| crystal | theory | remark | log10 of the rate constant of the forward reaction in s⁻¹ at 200 °C | log10 of the rate constant of the forward reaction in s⁻¹ at 300 °C | log10 of the rate constant of the forward reaction in s⁻¹ at 400 °C | log10 of the reverse rate constant in s⁻¹ at 300 °C, per site at unit coverages |
|---|---|---|---|---|---|---|
| CCO* → CO* + C* on Mo(321) | harmonic transition-state theory on r2SCAN+rVV10//rev-vdW-DF2 | the same calculation in rev-vdW-DF2 missed its lab check on barriers | 2.9 | 4.7 | 6.0 | 4.3 |
| B2* → 2 B* on Ru(10-15) | harmonic transition-state theory on optB88-vdW//rev-vdW-DF2 | the same calculation in rev-vdW-DF2 missed its lab check on barriers | 8.4 | 9.3 | 9.9 | 2.4 |